Simulation summary

crystal; system; functional; remark; Fermi level above the amorphous Si2N2O VBM at which charge states +2 and +1 have equal formation energy [eV]; CTL (+2/+1) depth below the a-Si2N2O CBM [eV]
an N vacancy near the interface of Si2N2O on Si(001); 0.4 Å into the Si from interface 2, at a site bonded to 3 Si; HSE06; "one site in one model; one charge is only metastable; the carrier is trapped on other atoms nearby; this method missed its lab check"; 1.42; 3.59